crystal & symmetry & system & method & remark & result \\
\hline
germanium (Ge) & - & substitutional arsenic neighboring substitutional carbon, at the measured lattice, charge -1, C3v symmetry, local vibrational mode: the only one, 2-fold degenerate & r2SCAN & the cell may be too small; may depend on the cell's size and k-points & harmonic isotopic shift Δν relative to ¹²C on ¹³C labeling of the defect's C atom -24.3 1/cm \\
hexagonal germanium oxide & - & boron incorporated on the germanium sublattice, charge -1, C2 symmetry, local vibrational mode: the 3rd highest of 4, in a phonon gap & r2SCAN & its lab check passed, but had no case like this & ¹¹B→¹⁰B isotope shift of the harmonic frequency for the defect's B atom 11.9 1/cm \\
c-indium sesquioxide & - & tungsten incorporated on the indium sublattice neighboring a native oxygen interstitial, charge +1, C1 symmetry, local vibrational mode: the 4th highest of 5, mostly of atoms other than the defect's O & r2SCAN & its lab check passed, but had no case like this & harmonic wavenumber shift Δν on substituting ¹⁸O for ¹⁶O at the defect's oxygen site -3.0 1/cm \\
gallium mononitride (GaN) & - & boron incorporated on the gallium sublattice neighboring boron incorporated on the gallium sublattice, charge +1, C1 symmetry, local vibrational mode: the 6th highest of 13 found about its light atoms & r2SCAN & further local modes may be missing; may lie within the host's longitudinal optical band & harmonic frequency shift Δω of the defect with a ¹⁰B–¹⁰B pair relative to ¹¹B–¹¹B 20.4 1/cm \\
monoclinic ZrO2 & P21/c & Ga on Zr's site next to Si on Zr's site, charge -1, C1 symmetry, local vibrational mode: the 3rd highest of 3 & r2SCAN & its lab check passed, but had no case like this; may lie within the host's longitudinal optical band & Δω$_{harm}$ (²⁸Si→³⁰Si at defect Si) -8.3 1/cm \\
4H-carborundum & - & boron incorporated on the silicon sublattice neighboring a missing carbon atom, 4H polytype, charge 0, Cs symmetry, local vibrational mode: the highest of 2, mostly of atoms other than the defect's B, in a phonon gap & r2SCAN & its lab check passed, but had no case like this & ¹¹B→¹⁰B isotope shift of the harmonic frequency for the defect's B atom 0.9 1/cm \\
ordered Hf$_{0.5}$Zr$_{0.5}$O$_2$ & #7 & carbon incorporated on the oxygen sublattice neighboring scandium incorporated on the hafnium sublattice, polar orthorhombic phase, Hf and Zr in alternate (001) planes, charge -1, at a 3-fold site of O, C1 symmetry, local vibrational mode: the only one, mainly a stretch of O-C & r2SCAN & its lab check passed, but had no case like this; may lie within the host's longitudinal optical band & harmonic isotopic shift Δν relative to ¹²C on ¹³C labeling of the defect's C atom -19.0 1/cm; Δω$_{harm}$ (¹⁶O → ¹⁸O at an O site 1.52 Å from the defect C) -9.6 1/cm \\
magnesium monoxide (MgO) & - & boron incorporated on the magnesium sublattice neighboring a missing oxygen atom, charge +2, Cs symmetry, local vibrational mode: the 4th highest of 4 & r2SCAN & its lab check passed, but had no case like this & ¹¹B→¹⁰B isotope shift of the harmonic frequency for the defect's B atom 21.1 1/cm \\
zinc telluride (ZnTe) & - & hydrogen at an interstitial site neighboring hydrogen at an interstitial site, charge 0, nearly D2d symmetry, local vibrational mode: the highest of 4, mainly a stretch of H-H & r2SCAN & - & Δω$_{harm}$ (H → D at both defect H atoms) -1237.6 1/cm; harmonic isotopic frequency ratio ω_H/ω$_D$ (D substituted at both H sites of the defect) 1.414 \\
hexagonal La2O3 & P-3m1 & Si on La's site next to Sr on La's site, charge 0, C1 but nearly Cs symmetry, local vibrational mode: the 4th highest of 4 & r2SCAN & its lab check passed, but had no case like this & Δω$_{harm}$ (²⁸Si→³⁰Si at defect Si) -6.8 1/cm \\
zinc-blende GaP & F-43m & N on P's site next to O on P's site, charge -1, C1 symmetry, local vibrational mode: the 5th highest of 5 & r2SCAN & the cell may be too small; may lie within the host's longitudinal optical band & harmonic wavenumber shift Δν on substituting ¹⁸O for ¹⁶O at the defect's oxygen site -15.0 1/cm; ν$_{harm}$(¹⁵N) − ν$_{harm}$(¹⁴N) for isotopic substitution of the defect N -0.9 1/cm \\
tetragonal rutile tin(IV) oxide & - & nitrogen incorporated on the oxygen sublattice neighboring nitrogen incorporated on the oxygen sublattice, charge +2, C1 symmetry, local vibrational mode: the only one, mainly a stretch of N-N & r2SCAN & its lab check passed, but had no case like this & ¹⁴N → ¹⁵N isotope shift of the harmonic frequency with both defect N atoms substituted -44.7 1/cm \\
elemental silicon (Si) & - & substitutional aluminum neighboring substitutional nitrogen, charge -1, Cs symmetry, local vibrational mode: the 2nd highest of 2 & r2SCAN & - & ν$_{harm}$(¹⁵N) − ν$_{harm}$(¹⁴N) for isotopic substitution of the defect N -16.0 1/cm \\
corundum (aluminium oxide) & - & nitrogen incorporated on the oxygen sublattice neighboring a missing aluminum atom, charge -3, C1 symmetry, local vibrational mode: the only one & r2SCAN & its lab check passed, but had no case like this; may lie within the host's longitudinal optical band & ν$_{harm}$(¹⁵N) − ν$_{harm}$(¹⁴N) for isotopic substitution of the defect N -21.4 1/cm \\
o-hafnium dioxide & #29 & silicon incorporated on the hafnium sublattice neighboring strontium incorporated on the hafnium sublattice, charge -2, C1 symmetry, local vibrational mode: the 2nd highest of 3 & r2SCAN & its lab check passed, but had no case like this & Δω$_{harm}$ (²⁸Si→³⁰Si at defect Si) -7.6 1/cm \\
zinc-blende ZnS & #216 & hydrogen at an interstitial site, charge +1, C3v symmetry, local vibrational mode: the highest of 4 found about its light atoms, mainly a stretch of S-H & r2SCAN & - & deuterium isotopic shift Δν in the harmonic approximation (D substituted for the defect H) -747.5 1/cm; harmonic H/D frequency ratio with the defect's H replaced by D 1.394; harmonic isotope shift for ³²S → ³⁴S at an S atom 1.34 Å from the defect's H -2.2 1/cm \\